Calculated properties

Task: estimate the r2SCAN with HSE06 band edges result for N on Se's site in Zn3GaAlSe6 (R3) (site 9b at 0.0 0.34 0.13) (remark: further charges may be stable).
Answer: emission bandwidth at room temperature for electron capture by a center of charge 0 0.39 eV

Task: estimate the r2SCAN+rVV10 result for a dilute Mg impurity in 1T-hafnium ditelluride (remark: it replaces Hf).
Answer: solution energy E_sol at solute saturation 0.76 eV and solute relaxation volume -1.6 Å³ per solute atom

Task: estimate the r2SCAN result for the (11-20) surface of CaSc3(BO3)4 (R32) (ending in 4 O over 2 Sc).
Answer: electron work function 6.62 eV

Task: estimate the r2SCAN+rVV10 with HSE06 band edges result for a substitutional F impurity at the Se site (FSe) in orthorhombic Ag₃NbSe₂S₂ (#35).
Answer: N_unpaired (q = +1) 0.00, N_unpaired (q = 0) 1 and N_unpaired (q = -1) 0.00